DFT results

With HSE06@PBE, we obtain for InGaSSe (space group R3m) a calculated direct band gap of 1.321 eV.

Calculations on H substituting for O (site 2 of 3) in GeSi2O6 (space group C2) (4.17% H) with HSE06@PBE yield a calculated widest DOS gap near the Fermi level E_F of 2.710 eV, a calculated occupied-unoccupied gap of 1.899 eV, a total magnetization of the cell of 1 μB and a maximum local spin moment of 0.211 μB.

With r2SCAN meta-GGA, we obtain for a two-dimensional structure of CdI2-type MgI2 (2 ML) a CBM depth below vacuum of 2.49 eV.

Calculations on a neutral O interstitial (O(i)) in InBAs2 (space group P3m1, #156) (calculated in a cell of 36 atoms) with DFT (PBEsol) yield a density of states N(E) averaged over approximately E_F ± 0.4 eV of 0.177 states/eV per atom.